First-principles data

Crystal & Space group & Case & Method & Result \\
\hline
InGaAl2P2Sb2 & P2 & - & GGA-PBEsol & formation energy -0.20 eV per atom \\
Kr & Pm$\bar{3}$n & under 6 GPa & optPBE-vdW & lowest optical phonon at the zone centre (negative if imaginary) 44.20 cm⁻¹ \\
Ga$_{2}$Se$_{2}$Te & I4$_{1}$md & uniaxially strained by +1% along [001] & r²SCAN & lowest optical phonon at the zone centre (negative if imaginary) 44.60 cm⁻¹; mean electronic relative permittivity 6.204; long-wavelength refractive index (mean over directions) 2.491; birefringence (extraordinary less ordinary index) -0.089 \\
AlB$_{7}$N$_{8}$ & P3m1 & -1% equibiaxial strain in (0001) & MGGAC & theoretical smallest direct gap 5.181 eV \\